r2SCAN predicts that CmRuCu (space group Imma, no. 74) has an average Bader charge of Cm of 1.13 e, an average Bader charge of Ru of -0.79 e and an average Bader charge of Cu of -0.35 e.
r2SCAN predicts that Sr4Ag3In (space group Pmm2) has an average Bader charge of Sr of 1.28 e, an average Bader charge of Ag of -1.28 e and an average Bader charge of In of -1.29 e.
r2SCAN predicts that YScCuAl (space group F-43m, no. 216) has an average Bader charge of Y of 1.46 e, an average Bader charge of Sc of 1.44 e, an average Bader charge of Cu of -1.27 e and an average Bader charge of Al of -1.63 e.
r2SCAN predicts that ScAuZn2 (space group Fm-3m, no. 225) has an average Bader charge of Sc of 1.49 e, an average Bader charge of Au of -1.34 e and an average Bader charge of Zn of -0.07 e.
r2SCAN predicts that Rb2RhTe3O12 (space group R-3m) has an average Bader charge of Rb of 0.91 e, an average Bader charge of Rh of 1.76 e, an average Bader charge of Te of 3.46 e and an average Bader charge of O of -1.16 e.
r2SCAN predicts that YRh2IrGa4 (space group R-3m, no. 166) has an average Bader charge of Y of 1.68 e, an average Bader charge of Rh of -0.87 e, an average Bader charge of Ir of -1.02 e and an average Bader charge of Ga of 0.27 e.
r2SCAN gives Y3Mg2Ir2PtZn (space group Amm2, no. 38) an average Bader charge of Y of 1.67 e, an average Bader charge of Mg of 1.47 e, an average Bader charge of Ir of -2.61 e, an average Bader charge of Pt of -2.70 e and an average Bader charge of Zn of -0.03 e.
r2SCAN predicts that CaScMg4 (space group C2/m, no. 12) has an average Bader charge of Ca of 1.17 e, an average Bader charge of Sc of 0.85 e and an average Bader charge of Mg of -0.51 e.
r²SCAN+rVV10 predicts that Ca2MgSnCl8 (space group P2/m) has an average Bader charge of Ca of 1.61 e, an average Bader charge of Mg of 1.75 e, an average Bader charge of Sn of 1.38 e and an average Bader charge of Cl of -0.79 e.
r²SCAN+rVV10 gives C14H20N2O3S (space group P-1, no. 2) an average Bader charge of C of 0.18 e, an average Bader charge of H of 0.05 e, an average Bader charge of O of -1.31 e, an average Bader charge of N of -1.37 e and an average Bader charge of S of 3.13 e.
r²SCAN+rVV10 predicts that Tl3Ce2VSe6 (space group C2/m) has an average Bader charge of Tl of 0.55 e, an average Bader charge of Ce of 1.80 e, an average Bader charge of V of 1.34 e and an average Bader charge of Se of -1.10 e.
r2SCAN predicts that CaAu4In (space group Cmmm, no. 65) has an average Bader charge of Ca of 1.40 e, an average Bader charge of Au of -0.55 e and an average Bader charge of In of 0.81 e.
r²SCAN+U gives Ba2CuO2F2 (space group I4/mmm, no. 139) an average Bader charge of Ba of 1.62 e, an average Bader charge of Cu of 0.99 e, an average Bader charge of O of -1.27 e and an average Bader charge of F of -0.85 e.
r2SCAN gives Ba3Rh2MoO9 (space group P6_3/mmc, no. 194) an average Bader charge of Ba of 1.62 e, an average Bader charge of Rh of 1.36 e, an average Bader charge of Mo of 2.75 e and an average Bader charge of O of -1.15 e.
r2SCAN predicts that Cr2V4S9 (space group C2/c) has an average Bader charge of Cr of 1.39 e, an average Bader charge of V of 1.52 e and an average Bader charge of S of -0.98 e.
r2SCAN predicts that NiPd2Zn9 (space group P-1, no. 2) has an average Bader charge of Ni of -0.24 e, an average Bader charge of Pd of -0.57 e and an average Bader charge of Zn of 0.15 e.
r2SCAN predicts that YCu6O8 (space group Fm-3m, no. 225) has an average Bader charge of Y of 2.26 e, an average Bader charge of Cu of 1.12 e and an average Bader charge of O of -1.12 e.
r2SCAN predicts that Sc5InGe2 (space group I4/mcm, no. 140) has an average Bader charge of Sc of 1.36 e, an average Bader charge of In of -2.46 e and an average Bader charge of Ge of -2.08 e.
r2SCAN predicts that YMg9Cu3 (space group C2/m, no. 12) has an average Bader charge of Y of 1.32 e, an average Bader charge of Mg of 1.10 e and an average Bader charge of Cu of -3.73 e.
r2SCAN predicts that YCu2 (space group Imma, no. 74) has an average Bader charge of Y of 1.63 e and an average Bader charge of Cu of -0.81 e.
r2SCAN predicts that BaRh2Sn2 (space group P2_1/c, no. 14) has an average Bader charge of Ba of 1.33 e, an average Bader charge of Rh of -0.87 e and an average Bader charge of Sn of 0.20 e.
r2SCAN gives Sc2NiZn16 (space group R3m) an average Bader charge of Sc of 1.54 e, an average Bader charge of Ni of -0.40 e and an average Bader charge of Zn of -0.17 e.
r2SCAN gives CrMn2 (space group P-3m1, no. 164) an average Bader charge of Cr of 0.07 e and an average Bader charge of Mn of -0.03 e.
r2SCAN gives La2IrGa2 (space group C2/m) an average Bader charge of La of 1.35 e, an average Bader charge of Ir of -1.67 e and an average Bader charge of Ga of -0.52 e.